Calculated properties

Calculations on the aqueous cleavage of the Ge-O bond of Ge(OH)3-OGe(OH)3 (a cluster model of GeO2) by F⁻ (2 further explicit waters, etchant at 1 mol/L, associative path) with ωB97M-V/SMD//B3LYP-D4 (remark: this method missed its lab check) yield a Gibbs free energy of association of the separated reactants into the reactant complex at 25 °C of -11.2 kJ/mol, a Gibbs energy of activation Δ‡G for TS1 measured from the isolated reactants (formation of the Ge-F bond, 25 °C) of 1.0 kJ/mol, a G_rel of the intermediate (adduct, 25 °C, separated reactants as reference) of -20.1 kJ/mol, a Gibbs energy at 25 °C of the second transition state, where the germanium–oxygen bond breaks, referenced to infinitely separated reactants of 37.5 kJ/mol and a free energy of the product complex with respect to the isolated reactants at 25 °C of -18.2 kJ/mol.
Calculations on the splitting of the silicon model compound SiF3-SiH2F at the Si-Si bond by HF in water (with 3 extra explicit water molecules and 1 M etchant, via an associative route) with LC-ωPBE-D3(BJ)/SMD//B3LYP-D4 (remark: this method missed its lab check) yield a Gibbs free energy of association of the separated reactants into the reactant complex at 25 °C of 10.8 kJ/mol, a Gibbs energy of the first transition state relative to the separated reactants (Si-F forms, Si-O forms and H transfer, 25 °C) of 34.9 kJ/mol, a G_rel of the intermediate (adduct, 25 °C, separated reactants as reference) of 21.4 kJ/mol, a ΔG(TS2) vs. separated reactants (Si-Si breaks, H transfer, 25 °C) of 105.4 kJ/mol and a free energy of the product complex with respect to the isolated reactants at 25 °C of -113.3 kJ/mol.
With r²SCAN-D4/SMD//B3LYP-D4, we obtain for the SiH2F-SiH3 + ClO⁻ reaction in water (Si–Si bond oxidation, silicon cluster model) (3 extra explicit H2O, [etchant] = 1 M, multistep oxidation pathway) (remark: this method missed its lab check) a Gibbs free energy of association of the separated reactants into the reactant complex at 25 °C of 34.8 kJ/mol, a G_rel of the intermediate (adduct, 25 °C, separated reactants as reference) of -10.1 kJ/mol, a Gibbs energy of the second transition state relative to the separated reactants (Si-O forms, Si-Si breaks and O-Cl breaks, 25 °C) of -8.6 kJ/mol and a free energy of the product complex with respect to the isolated reactants at 25 °C of -480.0 kJ/mol.
Calculations on the aqueous cleavage of the Si-Ge bond of Si(OH)3-GeH3 (a cluster model of SiGe) by NH2O⁻ (3 further explicit waters, etchant at 1 mol/L, associative path) with ωB97M-V/C-PCM//B3LYP-D4 (remark: this method missed its lab check) yield a Gibbs free energy of association of the separated reactants into the reactant complex at 25 °C of -42.4 kJ/mol, a Gibbs energy of activation Δ‡G for TS1 measured from the isolated reactants (formation of the Si-O bond, 25 °C) of 3.6 kJ/mol, a G_rel of the 1st intermediate (adduct, T = 25 °C, referenced to separated reactants) of -14.2 kJ/mol, a Gibbs energy at 25 °C of the second transition state, where the silicon–germanium bond breaks, referenced to infinitely separated reactants of -16.4 kJ/mol, a free energy of intermediate 2, with the bond cleaved and a new group on the centre, relative to the isolated reactants at 25 °C of -58.5 kJ/mol and a Gibbs energy ΔG of transition state 3 (hydrogen transfer step) with respect to infinitely separated reactants at 25 °C of -43.3 kJ/mol.
With ωB97M-V/C-PCM//B3LYP-D4, we obtain for Si-Si bond cleavage in Si(SiH3)F2-SiH3 (a cluster model of silicon) by F⁻ in aqueous solution (with 4 extra explicit water molecules and 1 M etchant, via an associative route) (remark: this method missed its lab check) a Gibbs free energy of association of the separated reactants into the reactant complex at 25 °C of 19.1 kJ/mol, a G_rel of the 1st intermediate (adduct, T = 25 °C, referenced to separated reactants) of -14.6 kJ/mol, a free energy of intermediate 2, with the bond cleaved and a new group on the centre, relative to the isolated reactants at 25 °C of 35.8 kJ/mol, a Gibbs free energy at 25 °C of the 3rd activated complex (Si-O bond making plus 2 hydrogen transfers) minus that of the isolated reactants of 43.2 kJ/mol and a free energy of the product complex with respect to the isolated reactants at 25 °C of -138.8 kJ/mol.
With ωB97M-V/C-PCM//B3LYP-D4, we obtain for the aqueous cleavage of the Si-Si bond of SiF3-Si(SiH3)2GeH3 (a cluster model of SiGe) by HF2⁻ (3 further explicit waters, etchant at 1 mol/L, associative path) (remark: this method missed its lab check) a Gibbs free energy of association of the separated reactants into the reactant complex at 25 °C of 21.6 kJ/mol, a G_rel of the 1st intermediate (adduct, T = 25 °C, referenced to separated reactants) of -12.5 kJ/mol, a free energy of the second transition state (Si–F bond formation and hydrogen transfer) with respect to the isolated reactants at 25 °C of 6.0 kJ/mol, a G_rel of intermediate 2 (adduct, 25 °C, reference: reactants at infinite separation) of -2.6 kJ/mol, a Gibbs free energy of the Si–Si-cleavage TS3 relative to the free reactants at 25 °C of 27.7 kJ/mol and a Gibbs free energy of intermediate 3 (bond cleaved, new group on the central atom) relative to the separated reactants at 25 °C of -1.9 kJ/mol.
Calculations on the aqueous cleavage of the Ge-Si bond of Ge(SiH3)3-SiH3 (a cluster model of SiGe) by NH2O⁻ (3 further explicit waters, etchant at 1 mol/L, direct path with no adduct) with ωB97M-V/SMD//B3LYP-D4 (remark: this method missed its lab check) yield a Gibbs free energy of association of the separated reactants into the reactant complex at 25 °C of 26.6 kJ/mol, a ΔG(INT) relative to isolated reactants (bond cleaved, new group on central atom, T = 25 °C) of 116.1 kJ/mol, a free energy of the second transition state (Ge–O bond formation and hydrogen transfer) with respect to the isolated reactants at 25 °C of 134.3 kJ/mol and a free energy of the product complex with respect to the isolated reactants at 25 °C of 48.5 kJ/mol.
With PBE0-D3(BJ)/SMD//B3LYP-D4, we obtain for the aqueous cleavage of the Si-Si bond of Si(SiH3)(OH)2-SiH3 (a cluster model of silicon) by F⁻ (no further explicit waters, etchant at 1 mol/L, associative path) (remark: this method missed its lab check; with so few waters the separated reactants lie too high, so the etchant seems too reactive) a Gibbs free energy of association of the separated reactants into the reactant complex at 25 °C of -44.8 kJ/mol, a Gibbs energy of activation Δ‡G for TS1 measured from the isolated reactants (formation of the Si-F bond, 25 °C) of -19.3 kJ/mol, a G_rel of the 1st intermediate (adduct, T = 25 °C, referenced to separated reactants) of -48.6 kJ/mol, a G(TS2) − G(separated reactants) for the Si–Si bond-breaking step at 25 °C of -42.0 kJ/mol, a free energy of intermediate 2, with the bond cleaved and a new group on the centre, relative to the isolated reactants at 25 °C of -52.2 kJ/mol and a Gibbs energy ΔG of transition state 3 (hydrogen transfer step) with respect to infinitely separated reactants at 25 °C of -51.0 kJ/mol.
Calculations on the aqueous cleavage of the Si-C bond of Si(OH)3-C2H5 (a cluster model of a low-k film, as made or after a plasma) by HF2⁻ (3 further explicit waters, etchant at 1 mol/L, associative path) with LC-ωPBE-D3(BJ)/SMD//B3LYP-D4 (remark: this method missed its lab check) yield a Gibbs free energy of association of the separated reactants into the reactant complex at 25 °C of 13.9 kJ/mol, a Gibbs energy of activation Δ‡G for TS1 measured from the isolated reactants (formation of the Si-F bond, 25 °C) of 70.9 kJ/mol, a G_rel of the intermediate (adduct, 25 °C, separated reactants as reference) of 56.2 kJ/mol, a ΔG‡(TS2) with respect to the separated reactants for Si–C scission with H transfer at 25 °C of 165.0 kJ/mol and a free energy of the product complex with respect to the isolated reactants at 25 °C of -86.3 kJ/mol.
Calculations on the breaking of the Ge-O bond in a cluster model of GeO2, Ge(OH)3-OGe(OH)3, on reaction with HF in the aqueous phase (1 additional explicit water molecule(s), etchant 1 mol/L, associative pathway) with ωB97M-V/SMD//B3LYP-D4 (remark: this method missed its lab check) yield a Gibbs free energy of association of the separated reactants into the reactant complex at 25 °C of 16.3 kJ/mol, a ΔG at 25 °C from the separated reactants to the first transition state (Ge–F bond formation with hydrogen transfer) of 35.3 kJ/mol, a G_rel of the 1st intermediate (adduct, T = 25 °C, referenced to separated reactants) of 24.5 kJ/mol, a G_rel of intermediate 2 (adduct, 25 °C, reference: reactants at infinite separation) of 4.3 kJ/mol, a G_rel of the 3rd TS (2 H transfers, T = 25 °C, separated reactants as reference) of 34.7 kJ/mol and a free energy of adduct intermediate IM3 with respect to the isolated reactants at 25 °C of 10.3 kJ/mol.
Calculations on the aqueous cleavage of the Si-O bond of Si(SiH3)3-OH (a cluster model of silicon) by water (helped by H3PO4) (adduct-free direct pathway, 1 M etchant, 3 added explicit waters) with ωB97M-V/C-PCM//B3LYP-D4 (remark: this method missed its lab check) yield a Gibbs free energy of association of the separated reactants into the reactant complex at 25 °C of 21.9 kJ/mol, an activation free energy with respect to the isolated reactants at 25 °C (Si–O scission with new Si–O bond formation and 2 H transfers) of 80.2 kJ/mol and a free energy of the product complex with respect to the isolated reactants at 25 °C of 23.0 kJ/mol.
With LC-ωPBE-D3(BJ)/SMD//B3LYP-D4, we obtain for the cleavage of the Si–O bond by aqueous H2PO4⁻ in the Si(OSiH3)(OH)2-OH cluster model of SiO2 (with 3 extra explicit water molecules and 1 M etchant, via an associative route) (remark: this method missed its lab check) a Gibbs free energy of association of the separated reactants into the reactant complex at 25 °C of 7.5 kJ/mol, a Gibbs energy of activation Δ‡G for TS1 measured from the isolated reactants (formation of the Si-O bond, 25 °C) of 40.7 kJ/mol, a G_rel of the 1st intermediate (adduct, T = 25 °C, referenced to separated reactants) of 31.6 kJ/mol, a G_rel of the 2nd TS (H transfer, 25 °C, reference: reactants at infinite separation) of 41.0 kJ/mol, a G_rel of intermediate 2 (adduct, 25 °C, reference: reactants at infinite separation) of 42.8 kJ/mol and a G(TS3, Si-O breaking) − ΣG(isolated reactants) at 25 °C of 48.7 kJ/mol.
Calculations on the aqueous cleavage of the Si-C bond of Si(OH)3-CH3 (a cluster model of a low-k organosilicate) by acid hydrolysis with H3O⁺ (4 further explicit waters, etchant at 1 mol/L, dissociative path) with ωB97M-V/SMD//B3LYP-D4 (remark: this method missed its lab check; probably too high, as the hydronium must stay beside the bond) yield a Gibbs free energy of association of the separated reactants into the reactant complex at 25 °C of 23.1 kJ/mol, a Gibbs energy of the first intermediate relative to the separated reactants (with the bond broken and nothing in its place, 25 °C) of 124.3 kJ/mol, a ΔG of IM2 relative to isolated reactants at 25 °C (bond broken, vacated site empty) of 130.7 kJ/mol and a free energy of the product complex with respect to the isolated reactants at 25 °C of -63.3 kJ/mol.
With ωB97M-V/SMD//B3LYP-D4, we obtain for the oxidative reaction of the HO2⁻ ion with the Ge–Ge linkage of GeH2(GeH3)–GeH3 (a molecular model of germanium) in aqueous medium (one-step oxidation pathway at c_etchant = 1 M, model with 6 additional explicit H₂O) (remark: this method missed its lab check) a Gibbs free energy of association of the separated reactants into the reactant complex at 25 °C of 20.4 kJ/mol and a free energy of the product complex with respect to the isolated reactants at 25 °C of -319.8 kJ/mol.
With PBE0-D3(BJ)/SMD//B3LYP-D4, we obtain for OH⁻-induced cleavage of the Si-C bond of Si(OH)3-CH2F in water (cluster model of an as-deposited or plasma-treated low-k film) (with 3 extra explicit water molecules and 1 M etchant, via an associative route) (remark: this method missed its lab check) a Gibbs free energy of association of the separated reactants into the reactant complex at 25 °C of -14.9 kJ/mol, a Gibbs energy of activation Δ‡G for TS1 measured from the isolated reactants (formation of the Si-O bond, 25 °C) of 36.9 kJ/mol, a G_rel of the intermediate (adduct, 25 °C, separated reactants as reference) of 12.2 kJ/mol, a ΔG‡(TS2) with respect to the separated reactants for Si–C scission with H transfer at 25 °C of 96.3 kJ/mol and a free energy of the product complex with respect to the isolated reactants at 25 °C of -110.3 kJ/mol.
Calculations on Ge–Ge bond oxidation in GeH(OH)2-GeH3 (a germanium cluster model) by H2SO5 in aqueous solution (extra explicit H2O: 3, etchant: 1 M and preassociated, oxidation: multistep) with LC-ωPBE-D3(BJ)/SMD//B3LYP-D4 (remark: this method missed its lab check) yield a Gibbs free energy of association of the separated reactants into the reactant complex at 25 °C of 12.2 kJ/mol, a Gibbs energy of activation Δ‡G for TS1 measured from the isolated reactants (formation of the Ge-O bond, 25 °C) of 34.3 kJ/mol, a G_rel of the 1st intermediate (adduct, T = 25 °C, referenced to separated reactants) of 26.3 kJ/mol, a G_rel of the 2nd TS (H transfer, 25 °C, reference: reactants at infinite separation) of 32.1 kJ/mol, a G_rel of intermediate 2 (adduct, 25 °C, reference: reactants at infinite separation) of 26.7 kJ/mol and a Gibbs energy of the third transition state relative to the separated reactants (2 Ge-O bonds form, Ge-Ge breaks and O-O breaks, 25 °C) of 121.2 kJ/mol.
With ωB97M-V/C-PCM//B3LYP-D4, we obtain for Ge–O rupture in Ge(GeH3)2(OH)–OGeH3 by OH⁻ in aqueous medium (cluster model, native GeOx) (with 3 extra explicit water molecules and 1 M etchant, via an associative route) (remark: this method missed its lab check) a Gibbs free energy of association of the separated reactants into the reactant complex at 25 °C of 9.6 kJ/mol, a ΔG at 25 °C from the separated reactants to the first transition state (Ge–O bond formation with hydrogen transfer) of 33.3 kJ/mol, a G_rel of the intermediate (adduct, 25 °C, separated reactants as reference) of 15.1 kJ/mol, a Gibbs energy at 25 °C of the second transition state, where the germanium–oxygen bond breaks, referenced to infinitely separated reactants of 26.4 kJ/mol and a free energy of the product complex with respect to the isolated reactants at 25 °C of 3.9 kJ/mol.
Calculations on the aqueous cleavage of the Ge-Ge bond of GeH2(GeH3)-GeH3 (a cluster model of germanium) by water (4 further explicit waters, in pure water, direct path with no adduct) with PBE0-D3(BJ)/SMD//B3LYP-D4 (remark: this method missed its lab check) yield a Gibbs free energy of association of the separated reactants into the reactant complex at 25 °C of 20.5 kJ/mol, a Gibbs energy of TS1 with respect to the separated reactants at 25 °C, step with Ge-O bond formation, Ge-Ge bond scission and 2 H transfers of 165.8 kJ/mol, a ΔG(INT) relative to isolated reactants (bond cleaved, new group on central atom, T = 25 °C) of 162.0 kJ/mol and a free energy of the product complex with respect to the isolated reactants at 25 °C of 50.5 kJ/mol.
Calculations on the aqueous reaction of HF with SiF3–NHSiH3 (a molecular model of silicon nitride) to cleave the Si–N linkage (with 2 extra explicit water molecules and 1 M etchant, via an associative route) with LC-ωPBE-D3(BJ)/SMD//B3LYP-D4 (remark: this method missed its lab check) yield a Gibbs free energy of association of the separated reactants into the reactant complex at 25 °C of 31.4 kJ/mol, a ΔG at 25 °C from the separated reactants to the first transition state (Si–F bond formation with hydrogen transfer) of 34.6 kJ/mol, a G_rel of the 1st intermediate (adduct, T = 25 °C, referenced to separated reactants) of 15.2 kJ/mol, a G_rel of intermediate 2 (adduct, 25 °C, reference: reactants at infinite separation) of -21.3 kJ/mol, a free-energy change at 25 °C on going from the isolated reactants to the third transition state (formation of the Si-O bond) of -10.4 kJ/mol and a free energy of adduct intermediate IM3 with respect to the isolated reactants at 25 °C of -50.0 kJ/mol.
Calculations on the breaking of the In-N bond in a cluster model of InN, In(OH)2(H2O)-NH2, on reaction with HBr in the aqueous phase (with 3 extra waters treated explicitly, 1 mol L⁻¹ preassembled etchant, metal first coordinates the incoming group) with ωB97M-V/SMD//B3LYP-D4 (remark: this method missed its lab check; includes the metal's uptake of water; the metal may hold too few waters) yield a Gibbs free energy of association of the separated reactants into the reactant complex at 25 °C of -66.1 kJ/mol, a relative Gibbs energy ΔG of the intermediate (bond uncleaved, incoming non-water group bound to the metal, 25 °C, separated reactants as zero) of -78.6 kJ/mol and a free energy of the product complex with respect to the isolated reactants at 25 °C of -57.6 kJ/mol.
With ωB97M-V/SMD//B3LYP-D4, we obtain for the aqueous cleavage of the Si-O bond of SiF-O at a corner of the prism Si6O9, on the edge between its two triangles, whose other corners bear H (a cluster model of SiO2) by F⁻ (with 3 extra explicit water molecules and 1 M etchant, via an associative route) (remark: this method missed its lab check) a Gibbs free energy of association of the separated reactants into the reactant complex at 25 °C of 28.2 kJ/mol, a Gibbs energy of activation Δ‡G for TS1 measured from the isolated reactants (formation of the Si-F bond, 25 °C) of 37.7 kJ/mol, a G_rel of the 1st intermediate (adduct, T = 25 °C, referenced to separated reactants) of -1.9 kJ/mol, a ΔG of TS2 vs. separated reactants (Si–O formation, 25 °C) of 9.0 kJ/mol, a G_rel of intermediate 2 (adduct, 25 °C, reference: reactants at infinite separation) of 2.0 kJ/mol and a relative Gibbs energy of transition state 3 (Si-O cleavage and 3 H transfers, separated reactants = 0, 25 °C) of 48.2 kJ/mol.
Calculations on the aqueous cleavage of the Si-C bond of SiF3-CH=CH2 (a cluster model of a low-k film, as made or after a plasma) by F⁻ (with 3 extra explicit water molecules and 1 M etchant, via an associative route) with ωB97M-V/SMD//B3LYP-D4 (remark: this method missed its lab check) yield a Gibbs free energy of association of the separated reactants into the reactant complex at 25 °C of 32.1 kJ/mol, a G_rel of the 1st intermediate (adduct, T = 25 °C, referenced to separated reactants) of -15.7 kJ/mol, a ΔG of TS2 vs. separated reactants (Si–O formation, 25 °C) of 6.8 kJ/mol, a G_rel of intermediate 2 (adduct, 25 °C, reference: reactants at infinite separation) of 2.5 kJ/mol, a ΔG of TS3 relative to separated reactants (Si–C bond breaking, H transfer, 25 °C) of 97.4 kJ/mol and a free energy of the product complex with respect to the isolated reactants at 25 °C of -111.6 kJ/mol.
Calculations on the breaking of the Sc-O bond in a cluster model of Sc2O3, ScF2(H2O)-OSc(OH)2(H2O), on reaction with H3PO4 in the aqueous phase (microsolvated by 3 extra waters, 1 mol/L etchant, metal binds the entering ligand first) with PBE0-D3(BJ)/SMD//B3LYP-D4 (remark: this method missed its lab check; includes the metal's uptake of water; the metal may hold too few waters; forms with a further bridge, which can be much lower, were left out) yield a Gibbs free energy of association of the separated reactants into the reactant complex at 25 °C of -108.4 kJ/mol, a Gibbs energy of activation Δ‡G for TS1 measured from the isolated reactants (formation of the Sc-O bond, 25 °C) of -95.3 kJ/mol, a free-energy difference at 25 °C (first intermediate, with the bond intact and a non-water entering group attached to the metal, minus separated reactants) of -131.0 kJ/mol, a ΔG of the second intermediate vs. separated reactants (bond intact, new ligand other than H2O on the metal, 25 °C) of -106.3 kJ/mol, a G(TS3, Sc-O breaking) − ΣG(isolated reactants) at 25 °C of -94.7 kJ/mol and a free energy of the product complex with respect to the isolated reactants at 25 °C of -107.9 kJ/mol.
With LC-ωPBE-D3(BJ)/SMD//B3LYP-D4, we obtain for Ge–Si bond oxidation in GeH2(SiH3)-SiH3 (SiGe cluster model) by aqueous H2O2 (6 extra explicit H2O, [etchant] = 1 M, multistep oxidation pathway) (remark: this method missed its lab check) a Gibbs free energy of association of the separated reactants into the reactant complex at 25 °C of 26.7 kJ/mol, a Gibbs energy of activation Δ‡G for TS1 measured from the isolated reactants (formation of the Si-O bond, 25 °C) of 96.0 kJ/mol, a Gibbs free energy of the first intermediate (bond intact) relative to the separated reactants at 25 °C of 92.7 kJ/mol, a Gibbs energy at 25 °C of the second transition state, where the germanium–silicon bond breaks, referenced to infinitely separated reactants of 148.1 kJ/mol, a ΔG of IM2 relative to isolated reactants at 25 °C (bond broken, vacated site empty) of 119.0 kJ/mol and a Gibbs energy of the third transition state relative to the separated reactants (Ge-O forms, O-O breaks and H transfer, 25 °C) of 149.9 kJ/mol.
With ωB97M-V/SMD//B3LYP-D4, we obtain for the aqueous cleavage of the Si-C bond of SiF3-CH2NH2 (a cluster model of a low-k film, as made or after a plasma) by F⁻ (3 further explicit waters, etchant at 1 mol/L, associative path) (remark: this method missed its lab check) a Gibbs free energy of association of the separated reactants into the reactant complex at 25 °C of 35.8 kJ/mol, a G_rel of the 1st intermediate (adduct, T = 25 °C, referenced to separated reactants) of -43.3 kJ/mol, a ΔG of TS2 vs. separated reactants (Si–F formation, 25 °C) of -15.9 kJ/mol, a G_rel of intermediate 2 (adduct, 25 °C, reference: reactants at infinite separation) of -41.0 kJ/mol, a Gibbs energy of the third transition state relative to the separated reactants (Si-C breaks and 3 H transfers, 25 °C) of 69.3 kJ/mol and a free energy of the product complex with respect to the isolated reactants at 25 °C of -130.2 kJ/mol.
With LC-ωPBE-D3(BJ)/SMD//B3LYP-D4, we obtain for the aqueous cleavage of the Si-N bond of Si(OSi(OH)3)(OH)2-NHSiH3 (a cluster model of nitride with silica on it) by HF with HCl (3 further explicit waters, etchant at 1 mol/L, its parts already together, associative path) (remark: this method missed its lab check) a Gibbs free energy of association of the separated reactants into the reactant complex at 25 °C of 0.1 kJ/mol, a ΔG at 25 °C from the separated reactants to the first transition state (Si–F bond formation with hydrogen transfer) of 17.2 kJ/mol, a G_rel of the intermediate (adduct, 25 °C, separated reactants as reference) of -29.3 kJ/mol, a Gibbs energy at 25 °C of the second transition state, where the silicon–nitrogen bond breaks, referenced to infinitely separated reactants of -1.9 kJ/mol and a free energy of the product complex with respect to the isolated reactants at 25 °C of -66.4 kJ/mol.
Calculations on the cleavage of the Si–Ge bond by aqueous OH⁻ in the SiH(GeH3)(SiH3)-GeH3 cluster model of SiGe (with 3 extra explicit water molecules and 1 M etchant, via an associative route) with r²SCAN-D4/SMD//B3LYP-D4 (remark: this method missed its lab check) yield a Gibbs free energy of association of the separated reactants into the reactant complex at 25 °C of 28.3 kJ/mol, a Gibbs energy of activation Δ‡G for TS1 measured from the isolated reactants (formation of the Si-O bond, 25 °C) of 52.2 kJ/mol, a G_rel of the 1st intermediate (adduct, T = 25 °C, referenced to separated reactants) of 30.1 kJ/mol, a free energy of intermediate 2, with the bond cleaved and a new group on the centre, relative to the isolated reactants at 25 °C of 26.9 kJ/mol, a Gibbs energy ΔG of transition state 3 (hydrogen transfer step) with respect to infinitely separated reactants at 25 °C of 23.9 kJ/mol and a free energy of the product complex with respect to the isolated reactants at 25 °C of -40.5 kJ/mol.
With LC-ωPBE-D3(BJ)/SMD//B3LYP-D4, we obtain for the aqueous cleavage of the Ge-Ge bond of GeH(OH)2-GeH3 (a cluster model of germanium) by HF2⁻ with NH4⁺ (3 further explicit waters, etchant at 1 mol/L, its parts already together, associative path) (remark: this method missed its lab check) a Gibbs free energy of association of the separated reactants into the reactant complex at 25 °C of 22.0 kJ/mol, a Gibbs energy of activation Δ‡G for TS1 measured from the isolated reactants (formation of the Ge-F bond, 25 °C) of 46.1 kJ/mol, a G_rel of the 1st intermediate (adduct, T = 25 °C, referenced to separated reactants) of 43.1 kJ/mol, a G(TS2) − G(separated reactants) for the Ge–Ge bond-breaking step at 25 °C of 152.2 kJ/mol, a free energy of intermediate 2, with the bond cleaved and a new group on the centre, relative to the isolated reactants at 25 °C of 141.4 kJ/mol and a Gibbs energy ΔG of transition state 3 (hydrogen transfer step) with respect to infinitely separated reactants at 25 °C of 135.9 kJ/mol.
With ωB97M-V/SMD//B3LYP-D4, we obtain for H3O⁺-assisted hydrolysis of Si(OSiH3)F2–OSiH3 (a cluster mimicking SiO2) at the Si–O bond in water (with 6 extra explicit water molecules and 1 M etchant, via an associative route) (remark: this method missed its lab check; probably too high, as the hydronium must stay beside the bond) a Gibbs free energy of association of the separated reactants into the reactant complex at 25 °C of 31.1 kJ/mol, a Gibbs energy of activation Δ‡G for TS1 measured from the isolated reactants (formation of the Si-O bond, 25 °C) of 55.5 kJ/mol, a G_rel of the 1st intermediate (adduct, T = 25 °C, referenced to separated reactants) of 42.5 kJ/mol, a G_rel of the 2nd TS (H transfer, 25 °C, reference: reactants at infinite separation) of 47.7 kJ/mol, a G_rel of intermediate 2 (adduct, 25 °C, reference: reactants at infinite separation) of 45.4 kJ/mol and a Gibbs energy ΔG of transition state 3 (hydrogen transfer step) with respect to infinitely separated reactants at 25 °C of 56.1 kJ/mol.
With PBE0-D3(BJ)/SMD//B3LYP-D4, we obtain for the breaking of the Si-Ge bond in a cluster model of SiGe, Si(GeH3)(OH)2-GeH3, on reaction with HF in the aqueous phase (1 additional explicit water molecule(s), etchant 1 mol/L, associative pathway) (remark: this method missed its lab check) a Gibbs free energy of association of the separated reactants into the reactant complex at 25 °C of 18.4 kJ/mol, a ΔG_TS1 vs. isolated reactants (Si–F bond making plus 2 H transfers, T = 25 °C) of 83.1 kJ/mol, a G_rel of the intermediate (adduct, 25 °C, separated reactants as reference) of 59.1 kJ/mol, a ΔG(TS2, Si–Ge cleavage + H transfer) vs. separated reactants at 25 °C of 78.4 kJ/mol and a free energy of the product complex with respect to the isolated reactants at 25 °C of -86.5 kJ/mol.
Calculations on the aqueous cleavage of the Si-Si bond of SiH2F-SiH3 (a cluster model of silicon) by water (helped by H3PO4) (3 further explicit waters, etchant at 1 mol/L, associative path) with LC-ωPBE-D3(BJ)/SMD//B3LYP-D4 (remark: this method missed its lab check) yield a Gibbs free energy of association of the separated reactants into the reactant complex at 25 °C of 25.3 kJ/mol, a ΔG at 25 °C from the separated reactants to the first transition state (Si–O bond formation with hydrogen transfer) of 93.6 kJ/mol, a G_rel of the 1st intermediate (adduct, T = 25 °C, referenced to separated reactants) of 66.2 kJ/mol, a free energy of intermediate 2, with the bond cleaved and a new group on the centre, relative to the isolated reactants at 25 °C of 106.0 kJ/mol and a free energy of the product complex with respect to the isolated reactants at 25 °C of -75.9 kJ/mol.
Calculations on Si-N bond breaking by aqueous NH4⁺/HF2⁻ etchant in the Si nitride model cluster Si(NHSiH3)F2-NHSiH3 (with 3 extra water molecules treated explicitly, 1 mol L⁻¹ preassembled etchant, via an associative pathway) with ωB97M-V/C-PCM//B3LYP-D4 (remark: this method missed its lab check) yield a Gibbs free energy of association of the separated reactants into the reactant complex at 25 °C of 26.0 kJ/mol, a Gibbs energy of activation Δ‡G for TS1 measured from the isolated reactants (formation of the Si-F bond, 25 °C) of 38.4 kJ/mol, a G_rel of the 1st intermediate (adduct, T = 25 °C, referenced to separated reactants) of 4.9 kJ/mol, a free energy of the second transition state (2 hydrogen transfers) with respect to the isolated reactants at 25 °C of 26.4 kJ/mol, a G_rel of intermediate 2 (adduct, 25 °C, reference: reactants at infinite separation) of 5.5 kJ/mol and a free-energy change at 25 °C on going from the isolated reactants to the third transition state (formation of the Si-F bond) of 22.9 kJ/mol.